DFT results

| Formula | Space group | System | Method | Remark | Result |
|---|---|---|---|---|---|
| wurtzite GaN | - | Mn substitutional on Ga paired with a Sn substitutional on Ga, charge-state-specific ground-state geometry | HSE06 | not checked against measurements | defect relaxation volume in charge state +1 at EF = E_VBM 8.0 Å³; ΔV_rel (q = +1, EF = EC) 14.1 Å³; strain derivative of the defect formation energy, dE_f/dε, for biaxial tension in the (001) plane, q = +1, EF at the VBM -223 meV/%; strain derivative of the defect formation energy for uniaxial stress along [100] (tensile strain positive), charge state +1, EF at the VBM, minimum over defect orientations -101 meV/%; upper limit over orientations of the formation energy vs. tensile strain slope, uniaxial stress along [100], charge +1, Fermi energy at the valence band edge -62 meV/% |
| zinc-blende ZnSe | F-43m | vacancy of Se next to a vacancy of Se, in its lowest form at each charge | r2SCAN | the pair may not be bound; not checked against measurements | defect relaxation volume in charge state +4 at EF = E_VBM 56.2 Å³; ΔV_rel (q = +4, EF = EC) 98.3 Å³; biaxial strain coefficient of the defect formation energy ((001) plane, tensile positive), lowest value over all orientations, charge state +4, Fermi energy at the valence-band edge -191 meV/%; max. slope of formation energy vs. (001) biaxial tensile strain across orientational variants of the defect, q = +4, EF = VBM -186 meV/%; strain derivative of the defect formation energy for uniaxial stress along [110] (tensile strain positive), charge state +4, EF at the VBM, minimum over defect orientations -100 meV/%; upper limit over orientations of the formation energy vs. tensile strain slope, uniaxial stress along [110], charge +4, Fermi energy at the valence band edge -87 meV/% |
| NiSi | #62 | interstitial C atom, lowest-energy site, C coordinated by 3 Si and 3 Ni | r2SCAN | rough, from a coarse k-mesh | Ω_rel 8.7 Å³ |
| c-In2O3 | - | Ga substitutional on In, charge-state-specific ground-state geometry | HSE06 | not checked against measurements | defect relaxation volume in charge state +1 at EF = E_VBM -6.3 Å³; ΔV_rel (q = +1, EF = EC) -0.3 Å³ |
| BN | F-43m | Si on B's site next to Si on B's site, in its lowest form at each charge | r2SCAN | not checked against measurements | V_rel (q = 0) 14.6 Å³; lower bound over defect orientations of the formation energy change per unit tensile biaxial strain in the (001) plane, defect charge 0 -585 meV/%; (dE_f/dε_∥)_max over orientations, (001) biaxial strain, tension positive, q = 0 -513 meV/%; strain derivative of the defect formation energy for uniaxial stress along [110] (tensile strain positive), charge state 0, minimum over defect orientations -320 meV/%; strain derivative of the defect formation energy for uniaxial stress along [110] (tensile strain positive), charge state 0, maximum over defect orientations -197 meV/% |
| alpha-Al2O3 | - | Ca substitutional on Al paired with a Ca substitutional on Al, charge-state-specific ground-state geometry | r2SCAN | not checked against measurements | defect relaxation volume in charge state -1 at EF = E_VBM 23.8 Å³; ΔV_rel (q = -1, EF = EC) 15.8 Å³ |
| alpha-Ge | - | substitutional Al dopant paired with a substitutional S dopant, charge-state-specific ground-state geometry | r2SCAN | - | defect relaxation volume in charge state -1 at EF = E_VBM 4.1 Å³; ΔV_rel (q = -1, EF = EC) -3.4 Å³; biaxial strain coefficient of the defect formation energy ((001) plane, tensile positive), lowest value over all orientations, charge state -1, Fermi energy at the valence-band edge -32 meV/%; max. slope of formation energy vs. (001) biaxial tensile strain across orientational variants of the defect, q = -1, EF = VBM -8 meV/%; strain derivative of the defect formation energy for uniaxial stress along [110] (tensile strain positive), charge state -1, EF at the VBM, minimum over defect orientations -65 meV/%; upper limit over orientations of the formation energy vs. tensile strain slope, uniaxial stress along [110], charge -1, Fermi energy at the valence band edge 34 meV/% |
| cubic Y2O3 | #206 | Bi substitutional on Y, charge-state-specific ground-state geometry | HSE06 | not checked against measurements | V_rel (q = 0) 5.1 Å³; biaxial strain coefficient of the formation energy, (001) plane, tensile strain positive, charge state q = 0 -48 meV/%; strain derivative of the defect formation energy for uniaxial stress along [110] (tensile strain positive), charge state 0, minimum over defect orientations -22 meV/%; strain derivative of the defect formation energy for uniaxial stress along [110] (tensile strain positive), charge state 0, maximum over defect orientations -17 meV/% |
| cubic Sc2O3 | - | interstitial Pt atom, in the lowest-energy configuration along its migration path | PBEsol | a rival form or path lies close; not checked against measurements | defect relaxation volume in charge state +2 at EF = E_VBM 14.5 Å³; ΔV_rel (q = +2, EF = EC) 16.5 Å³ |
| 4H-SiC | - | Ga substitutional on Si paired with a Mg substitutional on Si, charge-state-specific ground-state geometry | r2SCAN | the pair may not be bound; not checked against measurements | defect relaxation volume in charge state -2 at EF = E_VBM 12.2 Å³; ΔV_rel (q = -2, EF = EC) 11.5 Å³; strain derivative of the defect formation energy, dE_f/dε, for biaxial tension in the (001) plane, q = -2, EF at the VBM -321 meV/%; strain derivative of the defect formation energy for uniaxial stress along [100] (tensile strain positive), charge state -2, EF at the VBM, minimum over defect orientations -133 meV/%; upper limit over orientations of the formation energy vs. tensile strain slope, uniaxial stress along [100], charge -2, Fermi energy at the valence band edge -126 meV/% |
| sinoite (Si2N2O) | - | interstitial Au atom, in the lowest-energy configuration along its migration path | r2SCAN | not checked against measurements | defect relaxation volume in charge state +1 at EF = E_VBM 1.6 Å³; ΔV_rel (q = +1, EF = EC) 12.2 Å³ |
| polar orthorhombic HfO2 | #29 | C substitutional on O paired with a Sr substitutional on Hf, charge-state-specific ground-state geometry | DD-r²SCAN | not checked against measurements | defect relaxation volume in charge state -1 at EF = E_VBM 16.6 Å³; ΔV_rel (q = -1, EF = EC) 14.8 Å³ |
| TiAlN2 | #141 | migration of the S interstitial, resting configuration: S on an N site, N pushed out, highest-energy saddle for in-plane (001) diffusion, S bonded to 1 N and 1 Al, N atoms shifted from lattice positions | r2SCAN | rough, from a coarse k-mesh | Ω_rel 23.5 Å³ |
| diamond cubic Si | - | substitutional Pt dopant paired with an interstitial C atom, charge-state-specific ground-state geometry | DD-r²SCAN | - | defect relaxation volume in charge state -1 at EF = E_VBM 0.7 Å³; ΔV_rel (q = -1, EF = EC) 3.4 Å³; biaxial strain coefficient of the defect formation energy ((001) plane, tensile positive), lowest value over all orientations, charge state -1, Fermi energy at the valence-band edge -144 meV/%; max. slope of formation energy vs. (001) biaxial tensile strain across orientational variants of the defect, q = -1, EF = VBM 272 meV/%; strain derivative of the defect formation energy for uniaxial stress along [110] (tensile strain positive), charge state -1, EF at the VBM, minimum over defect orientations -111 meV/%; upper limit over orientations of the formation energy vs. tensile strain slope, uniaxial stress along [110], charge -1, Fermi energy at the valence band edge 141 meV/% |
| wurtzite BeO | #186 | Ni substitutional on Be paired with a Be monovacancy, in the lowest-energy configuration along its migration path | HSE06 | a rival form or path lies close; not checked against measurements | defect relaxation volume in charge state -2 at EF = E_VBM 12.2 Å³; ΔV_rel (q = -2, EF = EC) -3.8 Å³ |
| IrSi | #62 | migration of the Br interstitial, kick-out ground state Br_Si, highest-energy saddle point along [010], nearest neighbours of Br: 4 Si, 4 Ir, Si host atoms displaced from lattice positions | r2SCAN | rough, from a coarse k-mesh | Ω_rel 26.7 Å³ |
| Pd2Si | #189 | interstitial He atom, lowest-energy site, He coordinated by 9 Pd and 2 Si, host Si pushed off lattice sites | r2SCAN | rough, from a coarse k-mesh | Ω_rel 12.7 Å³ |
| MgO | Fm-3m | B on Mg's site next to Ti on Mg's site, in its lowest form at each charge | r2SCAN | not checked against measurements | defect relaxation volume in charge state +1 at EF = E_VBM 6.6 Å³; ΔV_rel (q = +1, EF = EC) 16.4 Å³ |
| ZB InP | - | C substitutional on P paired with a Si substitutional on In, charge-state-specific ground-state geometry | HSE06 | - | V_rel (q = 0) -42.8 Å³; biaxial strain coefficient of the formation energy, (001) plane, tensile strain positive, charge state q = 0 172 meV/%; strain derivative of the defect formation energy for uniaxial stress along [110] (tensile strain positive), charge state 0, minimum over defect orientations 75 meV/%; strain derivative of the defect formation energy for uniaxial stress along [110] (tensile strain positive), charge state 0, maximum over defect orientations 95 meV/% |
| tetragonal rutile SnO2 | - | Nb substitutional on Sn paired with a Sn monovacancy, charge-state-specific ground-state geometry | HSE06 | not checked against measurements | defect relaxation volume in charge state -3 at EF = E_VBM 8.1 Å³; ΔV_rel (q = -3, EF = EC) -18.3 Å³; strain derivative of the defect formation energy, dE_f/dε, for biaxial tension in the (001) plane, q = -3, EF at the VBM -192 meV/%; formation energy change per unit tensile strain under [100] uniaxial stress, q = -3, EF at the valence band maximum -40 meV/% |
| baddeleyite (ZrO2) | - | Mg substitutional on Zr paired with an Y substitutional on Zr, charge-state-specific ground-state geometry | HSE06 | not checked against measurements | defect relaxation volume in charge state -1 at EF = E_VBM 4.8 Å³; ΔV_rel (q = -1, EF = EC) 5.4 Å³; strain derivative of the defect formation energy, dE_f/dε, for biaxial tension in the (001) plane, q = -1, EF at the VBM -145 meV/%; formation energy change per unit tensile strain under [100] uniaxial stress, q = -1, EF at the valence band maximum -124 meV/% |
| ZnTe | #216 | P substitutional on Te, charge-state-specific ground-state geometry | HSE06 | not checked against measurements | defect relaxation volume in charge state -1 at EF = E_VBM -21.1 Å³; ΔV_rel (q = -1, EF = EC) -38.6 Å³; strain derivative of the defect formation energy, dE_f/dε, for biaxial tension in the (001) plane, q = -1, EF at the VBM 58 meV/%; formation energy change per unit tensile strain under [110] uniaxial stress, q = -1, EF at the valence band maximum 28 meV/% |
| fluorite CaF2 | - | interstitial Ti atom, in the lowest-energy configuration along its migration path | HSE06 | not checked against measurements | defect relaxation volume in charge state +2 at EF = E_VBM 17.1 Å³; ΔV_rel (q = +2, EF = EC) 41.5 Å³ |
| rhombohedral LaAlO3 | R-3c | N on O's site next to a vacancy of La, in its lowest form at each charge | r2SCAN | rough, as the host's stress is far from linear; not checked against measurements | defect relaxation volume in charge state -3 at EF = E_VBM 2.6 Å³; ΔV_rel (q = -3, EF = EC) 5.4 Å³ |